{"compound": "Mo(CO)₆ on monoclinic HfO₂(001) after fluorination to 7.6 bridging F per square nanometre", "system": "coverage 0.95 per nm², intact", "method": "RPA@PBEsol//r²SCAN+rVV10", "remark": "not checked against measurements; one of several forms of this termination; the surface is metastable, as it has a lower form", "adsorption energy, defined as E(adsorbate/surface) − E(surface) − E(free adsorbate) [eV]": -0.82}
{"compound": "adsorbed Mo(CO)₆ on a bare α-MoO₃ (010) surface", "system": "coverage 0.77 per nm², intact", "method": "ωB97M-V//r²SCAN+rVV10", "remark": "not checked against measurements", "adsorption energy, defined as E(adsorbate/surface) − E(surface) − E(free adsorbate) [eV]": -0.48}
{"compound": "PF₃ on Ni/Si-terminated NiSi(111) with 13.0 preadsorbed Si atoms per nm²", "system": "1.54 nm² cell", "method": "optB88-vdW//rev-vdW-DF2", "remark": "the same calculation in rev-vdW-DF2 missed its lab check on clean surfaces; the search may have missed a lower arrangement of the layer", "energy of adsorption (negative = exothermic) [eV]": -0.35}
{"compound": "CoCp(CO)2 adsorbed on hydroxylated hexagonal La2O3(0001), with 10.0 OH per nm²", "system": "coverage 0.83 per nm², intact", "method": "HSE06-D3//r²SCAN+rVV10", "remark": "not checked against measurements; one of several forms of this termination; the surface is metastable, as it has a lower form; a bond of the surface opens", "adsorption energy, defined as E(adsorbate/surface) − E(surface) − E(free adsorbate) [eV]": -1.43}
{"compound": "HfCp2Me2 adsorbed on bare Ru(0001)", "system": "coverage 0.99 per nm², intact", "method": "r²SCAN+rVV10", "remark": "this method missed its lab check; at best metastable, as a reacted form is lower in r2SCAN+rVV10", "adsorption energy, defined as E(adsorbate/surface) − E(surface) − E(free adsorbate) [eV]": -1.96}
{"compound": "Al(CH₃)₃ on Al/Ni-terminated NiAl(110) with 7.5 preadsorbed CH₃ per nm²", "system": "0.94 nm² cell", "method": "r²SCAN+rVV10//rev-vdW-DF2", "remark": "the same calculation in rev-vdW-DF2 missed its lab check on clean surfaces", "energy of adsorption (negative = exothermic) [eV]": -0.66}
{"compound": "HfF₄ on clean β-Mo₂N(001)", "system": "coverage 0.69 per nm², intact", "method": "vdW-DF2", "remark": "the same calculation in r2SCAN+rVV10 missed its lab check; the surface is metastable, as it has a lower form", "adsorption energy, defined as E(adsorbate/surface) − E(surface) − E(free adsorbate) [eV]": -1.95}
{"compound": "trisilylamine adsorbed on fluorinated wurtzite ZnO(10-10), with 11.9 F per nm²", "system": "coverage 0.75 per nm², intact", "method": "ωB97M-V//r²SCAN+rVV10", "remark": "not checked against measurements; the surface is metastable, as it has a lower form; a bond of the surface opens", "adsorption energy, defined as E(adsorbate/surface) − E(surface) − E(free adsorbate) [eV]": -0.99}
{"compound": "acetic acid adsorbed on TiN(111), with a full layer of NH in the places of the next N", "system": "coverage 1.08 per nm², intact", "method": "r²SCAN+rVV10", "remark": "not checked against measurements; an idealized termination", "adsorption energy, defined as E(adsorbate/surface) − E(surface) − E(free adsorbate) [eV]": -0.57}
{"compound": "NMe3 adsorbed on hydroxylated α-Al2O3(0001), with 15.3 bridging OH per nm²", "system": "coverage 0.73 per nm², intact", "method": "rev-vdW-DF2//r²SCAN+rVV10", "remark": "not checked against measurements", "adsorption energy, defined as E(adsorbate/surface) − E(surface) − E(free adsorbate) [eV]": -0.61}
{"compound": "SiMe3Cl adsorbed on dried amorphous SiO2, with strained, exposed Si and 1.4 free OH per nm²", "system": "coverage 0.69 per nm², intact", "method": "r²SCAN+rVV10", "remark": "this method missed its lab check; one small patch, and a learned potential made the glass; the surface is metastable, as it has a lower form", "adsorption energy, defined as E(adsorbate/surface) − E(surface) − E(free adsorbate) [eV]": -0.69}
{"compound": "β-Si₃N₄(0001) surface bearing 6.0 NH₂ and 6.0 NH per nm², with adsorbed ZrCl₄", "system": "coverage 0.67 per nm², intact", "method": "ωB97M-V//r²SCAN+rVV10", "remark": "not checked against measurements", "adsorption energy, defined as E(adsorbate/surface) − E(surface) − E(free adsorbate) [eV]": -1.40}
{"compound": "aniline adsorbed on fluorinated rutile TiO2(110), with 5.2 terminal F and 5.2 bridging F per nm²", "system": "coverage 0.87 per nm², intact", "method": "RPBE-D3//r²SCAN+rVV10", "remark": "not checked against measurements; its spin isn't that in which it was relaxed; the gap nearly closes, so it's sensitive to the cell and method; depends on the slab's thickness; the surface is metastable, as it has a lower form", "adsorption energy, defined as E(adsorbate/surface) − E(surface) − E(free adsorbate) [eV]": -1.07}
{"compound": "Si(OEt)4 adsorbed on Si(100)-(2×1), with one H on each dimer atom", "system": "coverage 0.85 per nm², intact", "method": "ωB97M-V//r²SCAN+rVV10", "remark": "not checked against measurements", "adsorption energy, defined as E(adsorbate/surface) − E(surface) − E(free adsorbate) [eV]": -0.69}
{"compound": "AlCl3 adsorbed on hydroxylated monoclinic ZrO2(-111), with 2.3 terminal OH, 2.3 bridging OH and 2.3 H2O per nm²", "system": "coverage 0.75 per nm², intact", "method": "HSE06-D3//r²SCAN+rVV10", "remark": "not checked against measurements; distant slab atoms move, so it may depend on the cell's size; counts from the monomer, though the vapour can be largely dimers; a bond of the surface opens", "adsorption energy, defined as E(adsorbate/surface) − E(surface) − E(free adsorbate) [eV]": -3.73}
{"compound": "CH3 adsorbed on Si-terminated C54-TiSi2(111)", "method": "optB88-vdW//rev-vdW-DF2", "remark": "the same calculation in rev-vdW-DF2 missed its lab check", "energy of adsorption (negative = exothermic) [eV]": -2.11, "energy of formation from CH₄(g) and H₂(g) [eV]": 0.30}
{"compound": "WO₂F(ads) on W(110)", "method": "r²SCAN+rVV10//rev-vdW-DF2", "remark": "the same calculation in rev-vdW-DF2 missed its lab check", "energy of adsorption (negative = exothermic) [eV]": -5.67, "formation energy referenced to solid W and gas-phase HF, H₂O and H₂ [eV]": -3.65}
{"compound": "cyclo[CH2CH2CH2CH2CH2CH2] adsorbed on Al-terminated γ-TiAl(110)", "method": "optB88-vdW//rev-vdW-DF2", "remark": "the same calculation in rev-vdW-DF2 missed its lab check", "energy of adsorption (negative = exothermic) [eV]": -0.48, "energy of formation from CH₄(g) and H₂(g) [eV]": 3.34}
{"compound": "CpH adsorbed on Si-terminated NiSi2(111)", "method": "RPBE//rev-vdW-DF2", "remark": "the same calculation in rev-vdW-DF2 missed its lab check", "energy of adsorption (negative = exothermic) [eV]": -0.45, "energy of formation from CH₄(g) and H₂(g) [eV]": 6.05}
{"compound": "SiMe3Cl adsorbed on fluorinated β-Ga2O3(010), with 2.9 terminal F and 8.7 bridging F per nm²", "system": "coverage 0.73 per nm², intact", "method": "rev-vdW-DF2//r²SCAN+rVV10", "remark": "not checked against measurements; the surface is metastable, as it has a lower form; at best metastable, as a reacted form is lower in r2SCAN+rVV10", "adsorption energy, defined as E(adsorbate/surface) − E(surface) − E(free adsorbate) [eV]": -0.84}
{"compound": "AlN(0001) with NH₂ on three of every four top Al atoms and NH₃ on the fourth, with adsorbed NO", "system": "coverage 1.00 per nm², intact", "method": "RPBE-D3//r²SCAN+rVV10", "remark": "not checked against measurements; the slab has an unscreened polarization field", "adsorption energy, defined as E(adsorbate/surface) − E(surface) − E(free adsorbate) [eV]": -0.23}
{"compound": "HI adsorbed on Co(0001)", "method": "optB88-vdW//rev-vdW-DF2", "remark": "the same calculation in rev-vdW-DF2 missed its lab check", "energy of adsorption (negative = exothermic) [eV]": -0.57}
{"compound": "GaN(0001) with OH on three of every four top Ga atoms and H₂O on the fourth, with adsorbed O₃", "system": "coverage 0.95 per nm², intact", "method": "ωB97M-V//r²SCAN+rVV10", "remark": "not checked against measurements; the slab has an unscreened polarization field; the surface is metastable, as it has a lower form", "adsorption energy, defined as E(adsorbate/surface) − E(surface) − E(free adsorbate) [eV]": -0.22}
{"compound": "HfCl₄ on Cl-terminated Ge(111), all top-layer Ge dangling bonds capped by Cl", "system": "coverage 0.80 per nm², intact", "method": "RPBE-D3//r²SCAN+rVV10", "remark": "not checked against measurements", "adsorption energy, defined as E(adsorbate/surface) − E(surface) − E(free adsorbate) [eV]": -0.31}